{"formula": "amorphous 3:1:1 indium-gallium-zinc oxide", "case": "O atom (bonded to 4 In; 3.49 Å from the defect) at an O vacancy with one H 2.8 Å away (charge -1; as H on metal; the missing O was bonded to 3 In and 1 Ga; the metals nearest to the vacant site are Ga at 1.4 Å, In at 2.0 Å, In at 2.5 Å, In at 3.6 Å and Ga at 3.9 Å)", "xc": "r2SCAN", "remark": "such values missed their lab check; a learned potential made the glass; metals trap two of the electrons, and in HSE06 such forms are almost never as stable as charge +1", "¹⁷O quadrupole coupling C_Q (eQV_zz/h) [MHz]": -3.08, "quadrupole asymmetry parameter η": 0.28}
{"formula": "amorphous 2:3:1 indium-gallium-zinc oxide", "case": "O atom (bonded to 2 In and 1 Ga at 1.87 to 2.15 Å), defect-free, quenched sample 6", "xc": "HSE06 on r²SCAN geometries", "remark": "such values missed their lab check; a learned potential made the glass", "¹⁷O quadrupole coupling C_Q (eQV_zz/h) [MHz]": 7.14}
{"formula": "amorphous Ga-Zn-O with Ga:Zn = 1:1", "case": "O atom (neighbours Ga at 1.81 Å (which has 4 O), Zn at 1.91 Å (4 O), Zn at 1.96 Å (4 O); 2.28 Å from the defect) at an O vacancy (charge +2; the missing O was bonded to 2 Ga and 1 Zn; nearest metals Ga at 2.0 Å, Ga at 2.1 Å, Zn at 2.1 Å, Ga at 2.2 Å and Ga at 3.2 Å)", "xc": "r2SCAN", "remark": "such values missed their lab check; a learned potential made the glass; includes a lasting rearrangement of the glass; the sign means little, as η is near 1", "¹⁷O quadrupole coupling C_Q (eQV_zz/h) [MHz]": 4.80, "quadrupole asymmetry parameter η": 0.91}
{"formula": "amorphous In-Ga-O with In:Ga = 3:1", "case": "O atom (bonded to 2 In and 1 Ga; 3.75 Å from the defect) at interstitial H (charge -1; as H on metal; nearest metals Ga at 1.6 Å, Ga at 2.9 Å, In at 2.9 Å, In at 3.0 Å and Ga at 3.2 Å)", "xc": "LAK on r²SCAN geometries", "remark": "such values missed their lab check; a learned potential made the glass; usually not the lowest form at this charge", "¹⁷O quadrupole coupling C_Q (eQV_zz/h) [MHz]": 5.36}
{"formula": "amorphous In-Zn-O with In:Zn = 2:1", "case": "O atom (of a hydroxyl; neighbours Zn at 2.08 Å (which has 5 O), In at 2.17 Å (6 O), In at 2.32 Å (6 O); H at 0.981 Å; 0.98 Å from the defect) at interstitial H (charge -1; as a hydroxyl; nearest metals In at 2.2 Å, In at 2.5 Å, Zn at 2.5 Å, In at 2.9 Å and Zn at 3.2 Å)", "xc": "HSE06 on r²SCAN geometries", "remark": "such values missed their lab check; a learned potential made the glass; it may ionize in a larger cell; metals trap two of the electrons, and in HSE06 such forms are almost never as stable as charge +1", "¹⁷O quadrupole coupling C_Q (eQV_zz/h) [MHz]": -5.88, "quadrupole asymmetry parameter η": 0.56}
{"formula": "amorphous In-Ga-O with In:Ga = 1:2", "case": "O atom (bonded to 1 In and 2 Ga at 1.89 to 2.20 Å), defect-free, quenched sample 3", "xc": "HSE06 on r²SCAN geometries", "remark": "such values missed their lab check; a learned potential made the glass", "¹⁷O quadrupole coupling C_Q (eQV_zz/h) [MHz]": 4.83}
{"formula": "amorphous In-Ga-O with In:Ga = 1:1", "case": "O atom (bonded to 1 In and 2 Ga; 2.58 Å from the defect) at interstitial H (charge -1; as H on metal; nearest metals Ga at 1.7 Å, Ga at 2.0 Å, In at 3.1 Å, In at 3.1 Å and In at 3.3 Å)", "xc": "r2SCAN", "remark": "such values missed their lab check; a learned potential made the glass; usually not the lowest form at this charge", "¹⁷O quadrupole coupling C_Q (eQV_zz/h) [MHz]": 5.25, "quadrupole asymmetry parameter η": 0.41}
{"formula": "amorphous 2:1:3 indium-gallium-zinc oxide", "case": "O atom (bonded to 2 In and 2 Zn; 3.61 Å from the defect) at interstitial H (charge -1; as a hydroxyl; nearest metals Zn at 2.6 Å, Zn at 2.6 Å, In at 2.6 Å, In at 2.8 Å and In at 2.8 Å)", "xc": "LAK on r²SCAN geometries", "remark": "such values missed their lab check; a learned potential made the glass; it may ionize in a larger cell; metals trap two of the electrons, and in HSE06 such forms are almost never as stable as charge +1; includes a lasting rearrangement of the glass", "¹⁷O quadrupole coupling C_Q (eQV_zz/h) [MHz]": -2.93}
{"formula": "amorphous 1:1:4 indium-gallium-zinc oxide", "case": "O atom (bonded to 4 Zn at 1.92 to 2.13 Å), defect-free, quenched sample 5", "xc": "r2SCAN", "remark": "such values missed their lab check; a learned potential made the glass", "¹⁷O quadrupole coupling C_Q (eQV_zz/h) [MHz]": 2.23, "quadrupole asymmetry parameter η": 0.85}
{"formula": "amorphous 3:2:1 indium-gallium-zinc oxide", "case": "O atom (bonded to 1 In and 2 Ga; 2.20 Å from the defect) at interstitial H (charge -1; as a hydroxyl; nearest metals Ga at 2.3 Å, Ga at 2.6 Å, Zn at 2.6 Å, Ga at 2.7 Å and In at 2.9 Å)", "xc": "LAK on r²SCAN geometries", "remark": "such values missed their lab check; a learned potential made the glass; it may ionize in a larger cell; metals trap two of the electrons, and in HSE06 such forms are almost never as stable as charge +1", "¹⁷O quadrupole coupling C_Q (eQV_zz/h) [MHz]": 3.25}
{"formula": "amorphous 5:1:6 indium-gallium-zinc oxide", "case": "O atom (bonded to 1 In and 3 Zn; 3.88 Å from the defect) at an O vacancy holding two H (charge +2; as one H on metal and a hydroxyl; the missing O was bonded to 4 Zn; nearest metals Zn at 1.9 Å, Zn at 1.9 Å, Zn at 2.0 Å, Zn at 2.0 Å and Ga at 3.6 Å)", "xc": "LAK on r²SCAN geometries", "remark": "such values missed their lab check; a learned potential made the glass", "¹⁷O quadrupole coupling C_Q (eQV_zz/h) [MHz]": -2.82}
{"formula": "amorphous 10:1:1 indium-gallium-zinc oxide", "case": "O atom (bonded to 2 In and 1 Ga; 2.96 Å from the defect) at an O vacancy holding two H (charge 0; as two H on metals; the missing O was bonded to 2 In and 1 Ga; nearest metals In at 1.8 Å, In at 2.1 Å, Ga at 2.9 Å, In at 3.2 Å and In at 3.5 Å)", "xc": "LAK on r²SCAN geometries", "remark": "such values missed their lab check; a learned potential made the glass", "¹⁷O quadrupole coupling C_Q (eQV_zz/h) [MHz]": 4.90}
{"formula": "amorphous 4:1:1 indium-gallium-zinc oxide", "case": "O atom (neighbours Ga at 1.89 Å (which has 4 O), Ga at 1.97 Å (4 O), Zn at 2.10 Å (4 O), In at 2.19 Å (5 O); 2.48 Å from the defect) at an O vacancy holding one H (charge -1; as H on metal; the missing O was bonded to 2 In, 1 Ga and 1 Zn; nearest metals Zn at 2.0 Å, In at 2.2 Å, In at 2.3 Å, Ga at 2.5 Å and Ga at 3.3 Å)", "xc": "LAK on r²SCAN geometries", "remark": "such values missed their lab check; a learned potential made the glass; it may ionize in a larger cell; metals trap two of the electrons, and in HSE06 such forms are almost never as stable as charge +1", "¹⁷O quadrupole coupling C_Q (eQV_zz/h) [MHz]": 2.42, "quadrupole asymmetry parameter η": 0.51}
{"formula": "amorphous InGaZnO4 cooled from the melt at 3 K/ps", "case": "O atom (bonded to 1 In, 1 Ga and 2 Zn; 3.99 Å from the defect) at an O vacancy with one H 2.2 Å away (charge -1; as H on metal; the missing O was bonded to 1 In, 1 Ga and 2 Zn; the metals nearest to the vacant site are Ga at 1.7 Å, Zn at 1.8 Å, Zn at 2.3 Å, In at 2.4 Å and Zn at 2.9 Å)", "xc": "r2SCAN", "remark": "such values missed their lab check; a learned potential made the glass; metals trap two of the electrons, and in HSE06 such forms are almost never as stable as charge +1", "¹⁷O quadrupole coupling C_Q (eQV_zz/h) [MHz]": 1.77, "quadrupole asymmetry parameter η": 0.58}
{"formula": "amorphous In-Ga-O with In:Ga = 2:1", "case": "O atom (bonded to 3 In; 3.23 Å from the defect) at two interstitial H from a split H2 (charge 0; as one H on metal and a hydroxyl; the metals nearest to either H are In at 1.7 Å, Ga at 2.5 Å, In at 2.7 Å, In at 2.8 Å and In at 3.0 Å)", "xc": "r2SCAN", "remark": "such values missed their lab check; a learned potential made the glass", "¹⁷O quadrupole coupling C_Q (eQV_zz/h) [MHz]": 4.39, "quadrupole asymmetry parameter η": 0.35}
{"formula": "amorphous Ga-Zn-O with Ga:Zn = 1:5", "case": "O atom (bonded to 4 Zn at 1.92 to 2.12 Å), defect-free, quenched sample 5", "xc": "HSE06 on r²SCAN geometries", "remark": "such values missed their lab check; a learned potential made the glass", "¹⁷O quadrupole coupling C_Q (eQV_zz/h) [MHz]": -1.81}